DFT results

| compound | system | theory | remark | interfacial N–W contact density (N in the film, W in the electrode) [per nm²] | shortest contact distance between film N and electrode W atoms [angstrom] | average contact length d$_{avg}$ from nitrogen in the film to tungsten in the electrode [angstrom] | interfacial Al–W contact density (Al in the film, W in the electrode) [per nm²] | shortest contact distance between film Al and electrode W atoms [angstrom] | average contact length d$_{avg}$ from aluminum in the film to tungsten in the electrode [angstrom] |
|---|---|---|---|---|---|---|---|---|---|
| W(110)/wz-Al$_{0.67}$Sc$_{0.33}$N(0001)/W(110) heterostructure under short-circuit conditions | 8 cation planes thick, ordered alloy with zigzag chains of the rarer cation, bcc W strained to fit the film, abrupt single-domain model, with 1/3 N added for each outermost cation at its top interface, polarized away from the top interface, at the interface that the polarization points toward | r2SCAN+rVV10 | not checked against measurements | 1.2 | 2.65 | 2.65 | 18.1 | 2.75 | 3.02 |